{"compound": "silicon", "space_group": "Fd-3m", "system": "90° Shockley partial dislocation with an Ti interstitial, Burgers vector 1/6⟨112⟩, line along ⟨110⟩, glide plane (111), core structure: glide set, with the double-period reconstruction, one defect per 15.4 Å of line", "method": "HSE06 on r2SCAN geometries", "remark": "the same calculation in r2SCAN missed its lab check", "binding energy to the dislocation (positive if they attract, charge +1) [eV]": 0.42}
{"compound": "gaseous RuI(CO)2⁺", "system": "singlet, cation of: dicarbonyliodoruthenium", "method": "ωB97X-D3(BJ)", "Hirshfeld charge on the Ru atom [e]": 0.59, "Hirshfeld charge on the I atom [e]": 0.12, "Hirshfeld charge on each carbonyl ligand [e]": 0.14}
{"compound": "isolated Al⁰–Hg⁰ atom pair", "system": "lowest electronic state found, the interaction energy over the bare nuclei's repulsion", "method": "scalar-relativistic r2SCAN", "remark": "not checked against measurements", "screening function (0.6 Å apart)": 0.0342, "screening function (0.7 Å apart)": 0.0238, "screening function (0.8 Å apart)": 0.0171, "screening function (0.9 Å apart)": 0.0123, "screening function (1 Å apart)": 0.00868, "screening function (1.1 Å apart)": 0.00612}
{"compound": "amorphous In-Ga-Zn oxide (In:Ga:Zn = 1:4:1)", "system": "In atom (neighbours O at 2.03, 2.12, 2.24 and 2.25 Å; nearest metal Ga at 3.11 Å; 1.9 Å from the defect) at an O vacancy (charge +1; the missing O was bonded to 1 In and 1 Ga; nearest metals Ga at 1.9 Å, In at 1.9 Å, Ga at 2.7 Å, Zn at 3.0 Å and Ga at 3.6 Å)", "method": "HSE06 on r2SCAN geometries", "remark": "a learned potential made the glass; this form is never the stable one in HSE06", "net s spin on the atom (in its PAW sphere) [electrons]": 0.066, "net p spin on the atom (in its PAW sphere) [electrons]": 0.056, "net d spin on the atom (in its PAW sphere) [electrons]": 0.010}
{"compound": "rutile (titanium dioxide)", "system": "Cu replacing Ti, charge -1, spin 1, about D2h symmetry, nucleus: Ti with 6 O at 1.90 to 1.99 Å, 2.92 Å from the atom with the most spin, mean of 2 alike", "method": "PBEsol on HSE06 geometries", "net spin on the atom (in its Voronoi cell) [electrons]": 0.001}
{"compound": "the reaction Mo(NH)(OH)* → MoO(NH)* + H* on Mo/N-terminated β-Mo2N(001)", "method": "rev-vdW-DF2", "remark": "this method missed its lab check", "activation barrier from the adsorbed reactant [eV]": 0.89}
{"compound": "a-SiO2 of ordinary density, built by bond switching, containing one interstitial Na atom", "system": "charge 0, mean over cells' lowest sites", "method": "DD-PBE0 on r2SCAN geometries", "remark": "not checked against measurements; the glass is a bond-switching model; charge or spin leaves the guest in some cells", "solution energy (against a free Na atom) [eV]": 0.37}
{"compound": "amorphous SiO2 with 4.1 OH per nm²", "system": "(cyclopentadienyl)tris(dimethylamido)hafnium adsorbed on a full inhibitor layer of methanesulfonic acid (bound by MeSO3H + OH* → CH3SO3* + H2O; 3.4 per nm²), 1.45 nm² cell", "method": "transition-state theory on rev-vdW-DF2//r2SCAN+rVV10", "remark": "not checked against measurements; one patch of a glass that a learned potential made; the slab has a lower form; with estimated vibrations", "log10 of the rate constant of molecular desorption in s⁻¹ (150 °C)": 12.4}
{"compound": "indium adatom on a free-standing trigonal-prismatic (2H) MoTe2 monolayer", "method": "dielectric-dependent range-separated hybrid r2SCAN", "remark": "such values missed their lab check", "transition level above valence band (+1/0) [eV]": 1.18, "transition level below conduction band (+1/0) [eV]": 0.72, "transition level relative to the vacuum level (+1/0) [eV]": -4.22}
{"compound": "T-phase (P4mm) BaTiO3 (001) layer between two grounded Pd (001) contacts", "system": "17 cation planes thick, ending in TiO2, fcc Pd strained to fit the film, abrupt single-domain model", "method": "r2SCAN+rVV10", "remark": "this method missed its lab check; carriers spilled into the film in r2SCAN+rVV10, so barriers and fields reflect a pinned band edge, not the interface; includes any change in the interface's bonding", "change in the electron barrier on polarization switching (pointing away from the electrode minus toward it) [eV]": 0.65, "change in the electron barrier on polarization switching (pointing away from the electrode minus toward it, scaled to a thick film) [eV]": 0.89, "effective screening length [Å]": 0.115}
{"compound": "a-InGaZnO4 (low density, 5.53 g/cc)", "system": "O atom (bonded to 1 In, 1 Ga and 1 Zn; 2.79 Å from the defect) at an O vacancy holding one H (charge -1; as H on metal; the missing O was bonded to 1 In and 2 Ga; nearest metals Ga at 1.6 Å, In at 2.3 Å, Ga at 2.6 Å, Zn at 3.5 Å and Ga at 3.5 Å)", "method": "r²SCAN", "remark": "such values missed their lab check; a learned potential made the glass; metals trap two of the electrons, and in HSE06 such forms are almost never as stable as charge +1; includes a lasting rearrangement of the glass", "quadrupole coupling C_Q of ¹⁷O [MHz]": 4.69, "field-gradient asymmetry η": 0.41}
{"compound": "the reaction (Cp)* → cyclo[CCHCHCHCH]* + H* on Al/Rh-terminated RhAl(110)", "method": "rev-vdW-DF2", "remark": "not checked against measurements", "reaction energy (each species adsorbed separately) [eV]": 0.45}
{"compound": "Mo(110), with half a layer of O in threefold hollows (2×1)", "system": "surface Mo atom (bonded to 2 O and 10 Mo, and to Cl of the adsorbate; 1.1 Å below the adsorbate-free surface's top heavy atom; one of 2 alike) beside reacted TiCl4 (split into Cl2Ti (on Mo and O) and 2 × Cl (on Mo)), coverage 0.89 per nm²", "method": "r2SCAN ΔSCF on r2SCAN+rVV10 geometries", "remark": "its lab check passed, but had no case like this; other products may be lower", "core-level Mo 3d5/2 binding energy (from the Fermi level, calibrated to one measured line) [eV]": 228.29, "core-level Mo 3d5/2 binding-energy shift (relative to the substrate's own line) [eV]": 0.39, "initial-state part of the Mo 3d5/2 shift (relative to the substrate's own line) [eV]": 0.50, "final-state (screening) part of the Mo 3d5/2 shift (relative to the substrate's own line) [eV]": -0.11}
{"compound": "interstitial H near the interface of SiO2 on 4H-SiC(1-100)", "system": "0.1 Å into the 4H-SiC from interface 1, bonded to 1 O at charge +1, bonded to 1 O at charge -1", "method": "HSE06", "remark": "one site in one model; shallow levels aren't counted; the H stays a proton, with its electrons on the stack's own atoms; its depth differs with its charge", "stable charge with the Fermi level at the VBM of 4H-SiC [e]": 1, "stable charge with the Fermi level at the CBM of 4H-SiC [e]": -1}
{"compound": "the (321) twin boundary in C11b MoSi2", "method": "RPBE", "remark": "not checked against measurements", "work of separation [J/m²]": 2.77}
{"compound": "an isolated pair of neutral V and Br atoms", "system": "lowest electronic state found", "method": "scalar-relativistic r2SCAN", "highest occupied orbital energy (1.2 Å apart) [eV]": -4.03, "highest occupied orbital energy (1.3 Å apart) [eV]": -4.10, "highest occupied orbital energy (1.4 Å apart) [eV]": -3.83, "highest occupied orbital energy (1.5 Å apart) [eV]": -3.79, "highest occupied orbital energy (1.6 Å apart) [eV]": -3.35, "highest occupied orbital energy (1.8 Å apart) [eV]": -3.67}
{"compound": "aluminum interstitial in amorphous MgSiO3", "system": "charge 0, mean over cells' lowest sites", "method": "HSE06 on r2SCAN geometries", "remark": "not checked against measurements; a learned potential made the glass; charge or spin leaves the guest in some cells; an electronic state is unsure; the glass settled further in some cells", "solution energy (against a free Al atom) [eV]": -2.30}
{"compound": "[Zr(HPO4)(OH)2(H2O)3] (solvent: water)", "system": "pentagonal bipyramidal, singlet, ligand bound by 2 phosphoryl O, protonated at phosphoryl O; ligand, in any protonation state: phosphate", "method": "ωB97M-V/SMD//B3LYP-D4 with no outer waters", "intrinsic atomic orbital charge on Zr [e]": 1.72, "intrinsic atomic orbital charge on the HPO4 ligand [e]": -1.35, "mean intrinsic atomic orbital charge per water ligand [e]": 0.18, "mean intrinsic atomic orbital charge per hydroxide ligand [e]": -0.46, "intrinsic atomic orbital charge on the most positive H [e]": 0.443}
{"compound": "tetragonal (P42/nmc) ZrO2 with Si on 6.25% of the cation sites", "system": "clamped to the polar phase's (111) plane at +1% biaxial strain, in its own lowest orientation, one quasi-random Zr30Si2O64 cell", "method": "PBEsol", "remark": "not checked against measurements; the tetragonal cell is distorted, and is tetragonal only on average", "shortest edge of the pseudocubic cell [Å]": 5.052, "middle edge of the pseudocubic cell [Å]": 5.101, "longest edge of the pseudocubic cell [Å]": 5.200}
{"compound": "amorphous multicomponent oxide with In, Ga and Zn cations in a mole ratio of 1:1:4", "system": "random atom, defect-free", "method": "LAK ΔSCF on r2SCAN geometries", "remark": "not checked against measurements; a learned potential made the glass", "core-level In 3d binding-energy shift (relative to its element's mean in the defect-free film, highest of 8 sites) [eV]": 0.39, "scatter (1σ) of the core-level In 3d binding-energy shift (over 8 sites) [eV]": 0.26, "core-level O 1s binding-energy shift (relative to its element's mean in the defect-free film, mean over 32 sites) [eV]": -0.03, "core-level O 1s binding-energy shift (relative to its element's mean in the defect-free film, lowest of 32 sites) [eV]": -0.66, "core-level O 1s binding-energy shift (relative to its element's mean in the defect-free film, highest of 32 sites) [eV]": 0.85, "scatter (1σ) of the core-level O 1s binding-energy shift (over 32 sites) [eV]": 0.36}
{"compound": "TiSi2", "space_group": "Fddd", "system": "C54 structure, axes b < a < c, in shear on (001) along [110], other stresses relaxed", "method": "r²SCAN", "shear modulus (at small strain) [GPa]": 86}
{"compound": "regular Ga atom (as a self-trapping site) near the interface of amorphous SiO2 on amorphous InGaZnO4 (model 2)", "system": "6.1 Å into the amorphous InGaZnO4 from interface 2, at a site bonded to 4 O", "method": "HISS", "remark": "one site in one model; shallow levels aren't counted", "stable charge across the gap of amorphous InGaZnO4 [e]": 0.00}
{"compound": "isolated S⁰–Fe⁰ atom pair", "system": "lowest electronic state found", "method": "scalar-relativistic r2SCAN", "energy of the next electron configuration found above the lowest (1.3 Å apart) [eV]": 0.11, "energy of the next electron configuration found above the lowest (1.4 Å apart) [eV]": 0.01, "energy of the next electron configuration found above the lowest (1.5 Å apart) [eV]": 0.04, "energy of the next electron configuration found above the lowest (1.6 Å apart) [eV]": 0.06, "energy of the next electron configuration found above the lowest (1.8 Å apart) [eV]": 0.04}
{"compound": "β-ZrF4(100) slab", "system": "reaction Zr* + F* + Hhfac(g) → Zr(hfac)* + HF(g) at a top Zr atom (originally bonded to 6 F), 1.54 nm² cell", "method": "ωB97M-V//r2SCAN+rVV10", "remark": "not checked against measurements", "reaction energy of the ligand's uptake [eV]": -0.74}
{"compound": "pristine Cu(111)", "system": "one impact of a neutral 50 eV Ar atom, incident along the normal, aimed at a point 0.1 Å from the middle of the widest gap between the top atoms, on a line that passes 1.36 Å from Cu at the top and 1.47 Å from Cu at the top, slab at 0 K", "method": "r2SCAN molecular dynamics", "remark": "one trajectory, not a mean", "greatest depth of the Ar (below the host's highest atom, negative above it) [Å]": 1.82, "closest approach of the projectile to any Cu atom [Å]": 1.53, "greatest recoil energy of any of the slab's Cu atoms [eV]": 7.80}
{"compound": "amorphous indium-zinc oxide (1:2 In:Zn)", "system": "O atom (neighbours Zn at 1.96 Å (which has 4 O), Zn at 2.02 Å (4 O), Zn at 2.02 Å (5 O), In at 2.16 Å (5 O); 2.48 Å from the defect) at interstitial H (charge 0; as H on metal; nearest metals Zn at 1.7 Å, In at 2.1 Å, In at 2.5 Å, Zn at 2.9 Å and Zn at 3.0 Å)", "method": "HSE06 on r2SCAN geometries", "remark": "a learned potential made the glass; the structure isn't a minimum in HSE06; this form is never the stable one in HSE06", "net s spin on the atom (in its PAW sphere) [electrons]": 0.005, "net p spin on the atom (in its PAW sphere) [electrons]": 0.130}
{"compound": "SiBr3Cl* → SiBr2Cl* + Br* on the Si-terminated tetragonal WSi2(112) surface", "method": "harmonic transition-state theory on RPBE//rev-vdW-DF2", "log10 of the backward rate constant in s⁻¹ (300 °C, per site at unit coverages)": -6.5, "log10 of the reaction probability per collision from the gas (300 °C)": -12.2}
{"compound": "ordered Hf0.5Zr0.5O2", "space_group": "Pc", "system": "N replacing O, polar orthorhombic phase, Hf and Zr in alternate (001) planes, charge +2, spin 1/2, on the O site with 2 Hf and 1 Zr at a mean 2.11 Å, about C1 symmetry, nucleus: Hf with 6 O at 1.99 to 2.29 Å and 1 N at 2.10 Å, 2.1 Å from the atom with the most spin", "method": "DD-PBE0 on HSE06 geometries", "remark": "the isotropic part lacks core polarization", "isotropic ¹⁷⁷Hf hyperfine coupling a [MHz]": -15.1, "axial ¹⁷⁷Hf hyperfine coupling b (A∥ = a + 2b) [MHz]": 2.00}
{"compound": "gas-phase reaction MoF3(OH)2 → MoF3(OH) + OH", "method": "ωB97M-V//PBE0-D3(BJ)", "remark": "not checked against measurements", "bond dissociation enthalpy at 298 K [kJ/mol]": 331.8, "Gibbs energy of reaction at 298 K and 1 bar [kJ/mol]": 280, "Gibbs energy of reaction at 500 K and 1 bar [kJ/mol]": 245, "Gibbs energy of reaction at 700 K and 1 bar [kJ/mol]": 211}
{"compound": "gas-phase dissociation GaMeCl → GaCl + CH3", "method": "PBE0-D3(BJ)//ωB97X-D3(BJ)", "remark": "not checked against measurements", "bond dissociation energy at 0 K [eV]": 0.90}
{"compound": "clean m-ZrO2(-111)", "system": "reaction Zr* + SiBr4(g) → [1 Si in Zr's place]* + ZrBr4(g) at a top Zr atom (originally bonded to 6 O), 1.33 nm² cell", "method": "rev-vdW-DF2//r2SCAN+rVV10", "remark": "not checked against measurements", "reaction energy of the conversion [eV]": 0.65}
{"compound": "H interstitial near the SiO2–Si(110) interface", "system": "0.2 Å into the Si from interface 1, bonded to 1 Si at charge +1, bonded to 1 Si at charge -1, Fermi level at the VBM of Si, against H2 molecules", "method": "HISS", "remark": "one site in one model; its depth differs with its charge; not checked against measurements", "formation energy (charge -1) [eV]": 2.58}